Simulation summary

compound	symmetry	system	functional	remark	result
ZnW2O6	Cc, no. 9	-	r²SCAN+U and PBEsol+U	-	highest longitudinal-optic (LO) polar mode frequency 883 1/cm
Cd2SnAs4	Pnma	at 300 K	r²SCAN+rVV10	-	cubic-to-harmonic force ratio in percent at classical thermal displacements 19; percentage share of four-phonon interactions in the scattering of heat-conducting phonons 14; 100 × κC/(κP + κC) 5
CaSn5Te6	C2/m, no. 12	-	r²SCAN + spin-orbit coupling	The undoped crystal's own electrons and holes change the coefficient by 10 μV/K or more up to 10¹⁸ per cm³ at 600 K and up to 10¹⁹ at 900 K, and the second set's often at heavier doping and lower temperature too. Those values hang on the gap, and on giving electrons and holes the same relaxation time. r2SCAN usually makes a gap too narrow. HSE06 gives these bands a gap of 0.51 eV	intrinsic conductivity normalised by the relaxation time τ at 300 K 0.00062 ×10¹⁸ per Ω m s; intrinsic conductivity normalised by the relaxation time τ at 600 K 0.085 ×10¹⁸ per Ω m s; intrinsic conductivity normalised by the relaxation time τ at 900 K 0.76 ×10¹⁸ per Ω m s
Y2SiO4Se	Pbcm, no. 57	valence-band holes	HSE06 + spin-orbit coupling	-	Seebeck coefficient at 300 K and a carrier concentration of 1e+18 cm⁻³ 661 μV/K; Seebeck coefficient at 300 K and a carrier concentration of 1e+19 cm⁻³ 463 μV/K; Seebeck coefficient at 300 K and a carrier concentration of 1e+20 cm⁻³ 267 μV/K; Seebeck coefficient at 300 K and a carrier concentration of 1e+21 cm⁻³ 83 μV/K